DFT results

[r2SCAN+rVV10] a rearranged form of fluorinated α-Al2O3(1-102), with terminal F and bridging F, after adsorbing 1.6 HF per nm², 1.22 nm² cell (remark: a rebuilt layer, which a real surface needn't reach; from a provisional projection): bond-averaged H-O ICOHP for added H atoms with O coordination number 1 = -9.42 eV, ⟨ICOBI⟩(H–O), added H, CN_O = 1 = 0.78
[r2SCAN+rVV10] a rearranged form of bare monoclinic ZrO2(001), after adsorbing 0.9 HCl per nm², 1.07 nm² cell (remark: from a provisional projection): bond-averaged H-O ICOHP for added H atoms with O coordination number 1 = -9.31 eV, ⟨ICOBI⟩(H–O), added H, CN_O = 1 = 0.79